Computed values

crystal, case, functional, remark, difference in gas-referenced transition-state energy between the covered and clean surfaces (covered − clean) [eV]
dissociation of adsorbed H2O into adsorbed OH and H on C2H5-precovered Ru(10-15) (5.9 C2H5 per nm²), surface cell area 1.35 nm², optB88-vdW//rev-vdW-DF2, the same calculation in rev-vdW-DF2 missed its lab check on clean surfaces' barriers; the layer has a lower arrangement that the search missed; the search may have missed a lower arrangement of the layer; it binds differently on the clean surface, 0.63
reaction MoCp(CO)2(NO)* → Mo(CO)2(NO)* + (Cp)* on Mo(110) precovered with 11.4 O per nm², surface cell area 1.75 nm², RPBE//rev-vdW-DF2, "the layer has a lower arrangement that the search missed; the layer rearranges into a higher form than its reference, and a lower one may exist; the clean surface's value is doubtful", 4.16
CHC* → CH* + C* on N-precovered Ir(111) (5.8 N/nm²), surface cell area 1.03 nm², r2SCAN+rVV10//rev-vdW-DF2, the same calculation in rev-vdW-DF2 missed its lab check on clean surfaces' barriers; the clean surface's value is doubtful, 1.78